Simulation summary

parallel bilayer of HfS2 on ZrS2 in AbC CaB stacking, stacking order: bottom → top, anions: uppercase, in-plane lattices: strained to match by r2SCAN+rVV10 (remark: not checked against measurements) => total energy referenced to the AbC AbC stacking order 73.41 meV per unit cell, vdW gap d_vdW (atomic plane to atomic plane) 3.578 Å, potential step (top vacuum minus bottom vacuum) 28.1 mV